Simulation summary

a-InGaZnO4 with 6.9 surface OH sites per nm², band of the rock of SiH2 bonded to two O (mixed with the skeletal bend at SiH2 bonded to two O; one mode per cell) at the reacting site after the step O-SiH2(NEt2)* + H2O → O-SiH2(OH)* + HNEt2 (earlier: SiH2(NEt2)2 binds at O-H and loses NEt2 as HNEt2), simulation cell of 1.2 nm² by rev-vdW-DF2 (remark: such values missed their lab check in r2SCAN+rVV10; one small patch, and a learned potential made the glass; the product may have lower forms) => harmonic wavenumber 709 cm-1
4H-SiC (P63mc), B on Si's site next to C on Si's site, in its lowest form at each charge by r2SCAN (remark: not checked against measurements) => relaxation volume (charge +1, Fermi level at the valence band top) -12.9 Å³, relaxation volume (charge +1, Fermi level at the conduction band bottom) -12.5 Å³, slope of the formation energy with tensile biaxial strain in the (001) plane (charge +1, Fermi level at the valence band top) 287 meV/%, slope of the formation energy with tensile strain under uniaxial stress along [100] (charge +1, Fermi level at the valence band top, minimum over orientations) 88 meV/%, slope of the formation energy with tensile strain under uniaxial stress along [100] (charge +1, Fermi level at the valence band top, maximum over orientations) 154 meV/%
gaseous HfF(NH2), name: amidofluorohafnium by binary-encounter-Bethe (BEB) theory on G0W0 levels//ωB97X-D3(BJ) (remark: not checked against measurements; the spin-orbit correction may lower a closed shell slightly too much) => total electron-impact ionization cross section at 50 eV 9.13 Å², total electron-impact ionization cross section at 70 eV 9.43 Å², total electron-impact ionization cross section at 100 eV 9.11 Å², total electron-impact ionization cross section at 200 eV 7.28 Å², total electron-impact ionization cross section at 500 eV 4.36 Å², total electron-impact ionization cross section at 1000 eV 2.67 Å²
reaction of H2O2 with SiF3–OSiH3 (model compound for SiO2) in water that cleaves the Si–O linkage but not the reagent's O–O bond, plus 3 explicit H2O, etchant conc. 1 M, proceeding associatively by LC-ωPBE-D3(BJ)/SMD//B3LYP-D4 (remark: this method missed its lab check) => Gibbs energy of the reactant complex relative to the separated reactants (25 °C) 33.8 kJ/mol, Gibbs energy of the first transition state relative to the separated reactants (Si-O forms, 25 °C) 40.1 kJ/mol, Gibbs energy of the first intermediate relative to the separated reactants (adduct, 25 °C) 16.3 kJ/mol, Gibbs energy of the second transition state relative to the separated reactants (H transfer, 25 °C) 28.8 kJ/mol, Gibbs energy of the second intermediate relative to the separated reactants (adduct, 25 °C) 19.9 kJ/mol, Gibbs energy of the third transition state relative to the separated reactants (Si-O forms and H transfer, 25 °C) 55.4 kJ/mol
solid Al(C5H15N2Si)3 (C5H15N2Si has SMILES CN(C)[N-][Si](C)(C)C), molecular crystal, sp. gr. P-1, Z(primitive) = 4, assumed isotypic with the In analogue by rev-vdW-DF2 (remark: this method missed its lab check on differences between like compounds; this functional's sublimation energies depend on the pseudopotentials) => static sublimation energy (no vibrations) 132.7 kJ/mol, sublimation enthalpy at 298 K (estimated as the static energy minus 2RT) 127.8 kJ/mol, energy to separate the crystal into unrelaxed molecules 137.3 kJ/mol, energy change of a free molecule on relaxing from its shape in the crystal -4.6 kJ/mol
gaseous TeCl(NH2), name: amidochlorotellurium by G0W0@ωB97X-D3(BJ)//ωB97X-D3(BJ) => binding energy of occupied level 1 (counted from the highest, with levels of like energy grouped) 8.5 eV
C (Fd-3m), Pd on C's site, net spin 1 μB at charge +1 and 2 μB at charge 0 by DD-r²SCAN (remark: the spin is unsure; such values missed their lab check) => emission width at 0 K (electron capture at charge +1) 0.19 eV
wurtzite CdS (P63mc) with Br on 6.25% of the S sites (1.2×10²¹ cm⁻³), periodic array of neutral dopants, at the undoped r2SCAN+rVV10 lattice, no spin-orbit coupling by TASK on r²SCAN geometries (remark: not checked against measurements) => Fermi level above the conduction band edge 1.191 eV
SiH3Cl* → SiH3* + Cl* on Ru/Si-terminated CsCl-type RuSi(110) with 13.4 O/nm² preadsorbed, A = 0.97 nm² by RPBE//rev-vdW-DF2 (remark: the layer has a lower arrangement that the search missed; the barrier may be too high, as the path starts above the reactants' lowest state; the surface itself rearranges; counts from the reactant's rearranged layer; the top may be too high, as its layer is in a higher form than the reactant's; may include a further rebuilding of the surface) => energy of the transition state relative to the gas-phase reactant 3.25 eV
clean Ir(111), band of the symmetric C-H stretch of CH3 bonded to C (one mode per cell) at the reacting site after the step Ru(EtCp)2 → C14H17Ru* + H* (Ru(EtCp)2 dissociates at a C-H bond of an ethyl's CH3), simulation cell of 1.0 nm² by PBEsol (remark: the product may have lower forms) => mean length of the stretching bonds 1.104 Å
(0001)-oriented wurtzite-phase ZnO, surface-hydroxylated to 5.6 bridging OH groups/nm², surface Zn atom (bonded to 3 O, and to O of the adsorbate; 1.3 Å below the adsorbate-free surface's top heavy atom; one of 2 alike) beside intact adsorbed CO2, 0.92 nm⁻² coverage by r²SCAN ΔSCF on r²SCAN+rVV10 geometries (remark: the slab has an unscreened polarization field; the slab's own field lowers the top's lines by roughly 0.2 eV against the substrate's; its calibration, in a metal, may not carry over; a bond of the surface opens) => core-level Zn 2p3/2 binding energy (from the vacuum level of the adsorbate-free surface, calibrated to one measured line) 1024.19 eV
quartz (SiO2) (P3221, no. 154), Li-Sn pair (Li_{i}–Sn_{Si}), charge 0, spin 1/2, about C1 symmetry, nucleus: Sn with 4 O at 1.96 to 2.11 Å, part of the defect and with the most spin by HSE06 => net spin on the atom (in its Voronoi cell) 0.469 electrons, net s spin on the atom (in its PAW sphere) 0.318 electrons, net p spin on the atom (in its PAW sphere) 0.090 electrons, net d spin on the atom (in its PAW sphere) 0.015 electrons, net f spin on the atom (in its PAW sphere) 0.017 electrons
interstitial H in amorphous In-Sc oxide (In:Sc = 5:1), charge -1, with H bonded to In at 1.82 Å, In at 2.32 Å, In at 2.40 Å, and 2.49 Å from the nearest O by r2SCAN (remark: a learned potential made the glass; this method's wavenumbers just missed their lab check) => highest harmonic wavenumber of H 1382 cm-1, Bader charge of H -0.46 e
AlMe2(OiPr) adsorbed on Si(111), with one Cl on each top Si atom, coverage 0.87 per nm², reacted: split into AlC4H10OCl (with Cl from the surface, unbound) and CH3 (on Si), 1 Al-C bond opened by HSE06-D3//r²SCAN+rVV10 (remark: not checked against measurements; counts from the monomer, though the vapour can be largely dimers; other products may be lower) => reactive adsorption energy from the gas (negative if exothermic) -1.52 eV
RuO4 adsorbate on the clean (111) surface of nickel, molecularly adsorbed at 1.20 per nm² by r²SCAN+rVV10 => net Bader charge on the adsorbate -2.04 e, work function change on adsorption 0.49 eV, magnitude of the adsorbate's Hirshfeld spin moment 0.46 μB
wurtzite GaN (P63mc), F on N's site next to Ge on Ga's site, charge +1, Cs symmetry by r2SCAN => mean distance from F to 3 Ga neighbours (for the defect's F) 2.032 Å, net spin moment 0 μB